Simulation summary

With r2SCAN+rVV10, we obtain for BiYO4 (C2/c) a net magnetic moment of 0.0 μB/atom.

With r2SCAN+rVV10, we obtain for ZrSn2Se4 (R-3m) a free path beyond which half of the heat is carried at 300 K by the Boltzmann equation in r2SCAN of 23.1 nm and a share of the heat-carrying phonons' scattering that is by four-phonon collisions at 300 K by the Boltzmann equation in r2SCAN of 12.4 %.

With r²SCAN, we obtain for ScC (P-62m) a net magnetic moment of 0.0 μB/atom.

Calculations on Bi2O3 (Cmce) with HSE06 yield a calculated band gap of 2.7 eV. In experiments on Bi2O3 (phase not stated), the band gap is 2.8 eV (n-type).

Calculations on Zn2SiS2 (R3m) (temperature: 300) with HSE06 yield a lattice thermal conductivity in its best direction at 300 K by the Boltzmann equation in HSE06 of 22.00 W/(m K), a mean lattice thermal conductivity with one isotope of each element at 300 K by the Boltzmann equation in HSE06 of 21.73 W/(m K), a share of the heat-carrying phonons' scattering that is by four-phonon collisions at 300 K by the Boltzmann equation in HSE06 of 11.7 %, a free path beyond which half of the heat is carried at 300 K by the Boltzmann equation in HSE06 of 338.1 nm, a lattice thermal conductivity along a at 300 K by the Boltzmann equation in HSE06 of 22.00 W/(m K) and a lattice thermal conductivity along b at 300 K by the Boltzmann equation in HSE06 of 22.00 W/(m K).

With r2SCAN0, we obtain for Ba2Hg(BO3)2 (Pbca) a calculated band gap of 5.4 eV.

With AMSET without the carriers' screening of phonons (r2SCAN's bands fitted to HSE06's, with spin-orbit coupling), we obtain for LiTiCoSi (F-43m) (temperature: 900, bands: hse06, carriers: holes, doping: 19) a Seebeck coefficient with 10¹⁹ holes per cm³ at 900 K by AMSET of 662 μV/K, a peak power factor with holes at 900 K by AMSET of 79.6 μW/(cm K²), a peak power factor with holes at 900 K by AMSET along the best axis of 79.6 μW/(cm K²), a ratio of the best axis's peak power factor with holes at 900 K by AMSET to the worst axis's at that doping of 1.0 and a peak figure of merit with holes at 900 K for an assumed lattice of 2.72.

With r²SCAN, we obtain for Ni7Sr8H24 (I4/mmm) a formation energy of -0.5 eV/atom.

Calculations on CuLi2As (P63/mmc) with HSE06 yield a calculated band gap of 0.0 eV.

Calculations on Cd2GeAs4 (Pnma) with HSE06 yield a calculated least direct gap of 1.00 eV and a calculated band gap with spin-orbit coupling of 0.74 eV.

With G0W0 with spin-orbit coupling, we obtain for NbBa2TlO6 (R-3m) a calculated band gap of 4.2 eV.

With Boltzmann equation in r2SCAN, with Zn's mass set to 9, we obtain for chalcopyrite ZnGeP2 (temperature: 300, mass of: Zn, mass: 9.0) a mean lattice thermal conductivity at 300 K by the Boltzmann equation in r2SCAN, with one element's mass changed of 50.66 W/(m K), a lattice thermal conductivity in its best direction at 300 K by the Boltzmann equation in r2SCAN, with one element's mass changed of 50.89 W/(m K), a lattice thermal conductivity in its worst direction at 300 K by the Boltzmann equation in r2SCAN, with one element's mass changed of 50.55 W/(m K), a ratio of the best direction's lattice thermal conductivity to the worst's at 300 K by the Boltzmann equation in r2SCAN, with one element's mass changed of 1.01, a mean lattice thermal conductivity with one isotope of each element at 300 K by the Boltzmann equation in r2SCAN, with one element's mass changed of 58.01 W/(m K) and a mean width of the phonons, as a share of their frequency, at 300 K by the Boltzmann equation in r2SCAN, with one element's mass changed of 0.36 %.

Calculations on RuNiSi4 (P4/mmm) with r²SCAN yield a formation energy of -0.4 eV/atom.

With r2SCANh, we obtain for TeSe (P3121) a net magnetic moment of 0.0 μB/atom.

Calculations on the ilmenite-type MgSiO3(10-10) surface with r²SCAN yield a surface energy of 1.4 J/m2.

With r²SCAN, we obtain for the Zn12Cu3Mg2Ca2(11-23) surface (R-3m) a surface energy of 1.1 J/m2.

Calculations on Al2HgSi3As4 (C2) with r2SCAN+rVV10 yield a density of 4.69 g/cm³, an energy above competing phases of 101 meV/atom and a cohesive energy of 3.68 eV/atom.

Calculations on Al5SbTe2 (I-42m) with r2SCAN+rVV10 yield a volume of 29 Å³/atom.

With Meep, on r2SCAN, we obtain for Hf5Ge3N (P63/mcm) a wire-grid extinction ratio at 365 nm of 35.0 dB and a wire-grid transmittance at 365 nm of 64 %.

Calculations on BeCl2 (P-4m2) with r2SCAN+rVV10 yield a net magnetic moment of 0.0 μB/atom.

With first-order quasi-harmonic phonons in HSE06 (with r2SCAN's k-mesh correction), we obtain for ZnCo2O4 (Fd-3m) a volume at 300 K with vibrations by HSE06 of 9.41 Å³ per atom and a share of the positive part of the expansion at 300 K that modes with a negative Grüneisen parameter cancel, by HSE06 of 0.00 %.

Calculations on KTe2 (I4/mmm) with r²SCAN yield a least plasma energy over polarisations of 0.45 eV, a ratio of the second-greatest to the greatest of the three principal plasma energies of 1, a share of sunlight that a flat surface absorbs of 32 %, a transmittance of daylight through a film 10 nm thick of 79 %, a plasmonic quality −ε1/ε2 at 633 nm of 11.55 and a reflectance at 633 nm of 68 %.

Calculations on the Bi2Th(111) surface (P4/nmm) with r2SCAN+rVV10 yield a surface energy of 0.9 J/m2.

Calculations on the SbTe4(001) surface (C2/m) with r2SCAN+rVV10 yield a surface energy of 0.2 J/m2.

With r²SCAN, we obtain for SrGa2Al3TaO11 (P63mc) a bulk modulus of 164 GPa.

With r²SCAN, we obtain for MnCoGa2 (P21/c) a density of 7.56 g/cm³, a cohesive energy of 3.61 eV/atom and a states at Fermi level of 0.35 per eV per atom.

Calculations on InHf2B2 (P-6m2) with r²SCAN yield a bulk modulus of 157 GPa.

Calculations on the (10-13) surface of Ge2Te3 (P-31m) with r²SCAN yield a work function of 4.9 eV.

Calculations on Ti3B4C (P63/mmc) with r²SCAN yield a bulk modulus of 257 GPa.

Calculations on BaSr2AlP3 (Cmce) with r2SCAN+rVV10 yield a formation energy of -1.2 eV/atom.

Calculations on HfBiSrO4 (I4mm) with r2SCAN, intrinsic part, bands filled at 300 K yield a spin Hall conductivity in r2SCAN with the spin along its own flow of 28 ħ/e S/cm and a spin Hall conductivity in r2SCAN of -11 ħ/e S/cm.

Calculations on InCuP4 (F222) with HSE06, on the structure from r2SCAN yield an electronic permittivity in HSE06 of 12.79.